Crystal & Symmetry & Theory & Result \\
\hline
MgIn12Bi6 & R-3m & r²SCAN+rVV10 & position of the reflectivity dip 390 nm; dip reflectance 73 % \\
Co₃P₂Sc & C2/m & r²SCAN & heat of formation -0.9 eV/atom \\
Ga₆Mg₅Zn & Immm & r²SCAN & heat of formation -0.1 eV/atom \\
Sr2ZnF6 & P21/c & r²SCAN & shortest Zn–F bond length 1.97 Å; shortest Sr–F bond length 2.45 Å \\
Ca2AsCl & C2/c & r²SCAN+rVV10 & conduction-band effective mass at 8° from the normal to the (001) plane 0.42 m0; me* along b 0.48 m0; electron effective mass me* at 8° from a 0.51 m0 \\
HfPd₅Zr₂ & Pbam & r²SCAN & ρλ product along the least favorable axis 21.2 ×10⁻¹⁶ Ω m² \\
AlCl₆Gd & C2 & r²SCAN+rVV10 shifted to the HSE06 gap & refractive index at 589 nm normal to the ab plane 1.72; real part of the refractive index for E ∥ a at 589 nm 1.77; nb(589 nm) 1.77 \\
Cs₃Pr₂ScSe₆ & C2/m & r²SCAN+rVV10 shifted to the HSE06 gap & static index of refraction (electronic only) 2.33; clamped-ion dielectric permittivity ε(∞) 5.43; 589 nm refractive index 2.51; long-wavelength refractive-index anisotropy 0.102; birefringence at 589 nm 0.154; direct absorption edge (α = 1 μm⁻¹) 3.05 eV \\